Simulation summary

| Compound | System | Method | Remark | Result |
|---|---|---|---|---|
| hydrogenated amorphous silicon carbonitride (SiCN:H) with 39% H (modelled as Si36N22C28H54) | reaction Si-CH3 + HF → Si-F + CH4 of one molecule with one Si-CH3 bond, at one 1.85 Å bond picked for a low product, with the attacked Si bonded to 2 N and 2 C, and the leaving C to 3 H and 1 Si at angles of 108°, 110° and 114° to the bond | transition-state theory on r²SCAN+rVV10 | not checked against measurements; the glass is a bond-switching model; the highest of 2 saddles; no tunnelling or back reaction | log10 of the frequency factor in s⁻¹ at 25 °C, zero-point term included 13.1; log10 of the first-order rate constant in s⁻¹ at 400 °C for a molecule adjacent to the bond -0.9; log10 per-bond rate (s⁻¹, equilibrated with 1 bar of gas, 400 °C) -7.2; log10 of the frequency factor in s⁻¹ at 400 °C, zero-point term included 12.7; log10 of the first-order rate constant in s⁻¹ at 900 °C for a molecule adjacent to the bond 4.8; log10 per-bond rate (s⁻¹, equilibrated with 1 bar of gas, 900 °C) -1.7 |
| p-OSG (SiCOH) with 2 CH3 per 3 Si (cell composition Si27C18O45H54) | reaction Si-O + HBr → Si-Br + H-O of one molecule with one Si-O bond, for one 1.64 Å Si–O bond selected for low transition-state energy, attacked Si coordinated by 3 O and 1 C, leaving O by 2 Si, Si–O–Si angle 128° | transition-state theory on r²SCAN+rVV10 | not checked against measurements; the glass is a bond-switching model; rough, as the saddle's unstable mode wasn't resolved; no tunnelling or back reaction | log10 of the frequency factor in s⁻¹ at 900 °C, zero-point term included 11.3 |